HSE06@PBE predicts that a neutral tin antisite on the silicon site (SnSi) (site 1 of 7) in SnGe4Si7 (#1) (simulation box of 24 atoms) has a theoretical width of the largest electronic gap close to EF of 0.763 eV and a theoretical occupied-unoccupied gap of 0.763 eV.

DFT (LDA) gives Pd substituting for Cr in MnCr2O4 (I41md) (1 in 8) a cell parameter a of 5.885 Å, a length of lattice vector c of 8.094 Å, an average of the 6 shortest interatomic distances from the doping site of 2.135 Å and a ΔV_atom/V_atom of 1.050 %.

DFT (LDA) predicts that the (11-20) surface of TaPbSe2 (P-6m2) (10.2 Å film) has a vacuum work function of 4.3 eV.

rSCAN predicts that the (11-20) InAlSb2 surface (#156) (thickness t = 8.9 Å) (remark: doubtful: it includes the strain energy of another functional's geometry) has a surface energy per unit area of 0.4 J/m2.

optB88-vdW predicts that lead at the aluminum position (PbAl) (next to 9 Al and 5 Ru) in Ru2Al3 (#139) (substituted fraction x = 1/15) (remark: doubtful: it includes the strain energy of another functional's geometry) has an energy of substitution of 3.2 eV.

HSE06@PBE predicts that the (100) surface of NaLiGa2Te4 (I-4) (16.9 Å film) has an ionisation energy of 5.8 eV.

DFT-PBE gives a neutral O vacancy in HfOS (P213) (24-atom cell) a theoretical width of the largest electronic gap close to EF of 1.271 eV and a theoretical occupied-unoccupied gap of 1.115 eV.

PBE+D3 predicts that MgZnO2 (P-4m2) has a theoretical width of the largest electronic gap close to EF of 1.841 eV and a theoretical occupied-unoccupied gap of 1.841 eV. Experiment gives Mg0.5Zn0.5O (alloy) a band gap of 4.5 eV (film).